Calculated properties

With GGA-PBEsol, we obtain for LaRhAsF (P4/nmm, no. 129) (remark: doubtful: the average over energy may be far from the value at the Fermi level itself, and can even change the other way) a N(E) within ~0.2 eV of E_F of 0.431 states/eV per atom.
With r²SCAN, we obtain for Ga4NP2Sb (Pmm2, no. 25) a lattice parameter a of 3.803 angstrom, a unit-cell parameter b of 3.831 angstrom and a unit-cell edge length c of 10.72 angstrom.
Calculations on indium at the mercury position (In_Hg) in HgGa2Se3Te (P1, no. 1) (1 in 5) with SevenNet-0 (machine-learned potential) yield a ΔE_sub of -0.64 eV.
With DD-r²SCANH, we obtain for SrSc2TiO6 (Pmn21, no. 31) a calculated largest energy gap near the Fermi level of 5.654 eV and a calculated HOMO-LUMO gap of 5.654 eV.
Calculations on the (100) surface of Hg2ZnS3 (Cmc21) (6.0 Å film) with HISS yield a calculated energy band gap of 2.92 eV.
With r²SCAN+D3(BJ), we obtain for Hf3Ta2S2Se8 (P1, no. 1) a N(E) within ~0.4 eV of E_F of 0.282 states/eV per atom.
Calculations on a neutral Sc vacancy (3-fold site) in Sc3C2Sb (P63/mmc) (36-atom cell, from the pure elements) with GGA-PBEsol yield a formation energy of 5.99 eV.
Calculations on SbAs5S3Se6 (Cm, no. 8) with r²SCAN+D3(BJ) yield a density of 5.119 g cm⁻³, an avg. NN distance r_NN of 2.577 angstrom, a lattice parameter a of 6.531 angstrom, a unit-cell parameter b of 11.29 angstrom, a unit-cell edge length c of 9.636 angstrom and a β (conventional cell) of 103.1 °.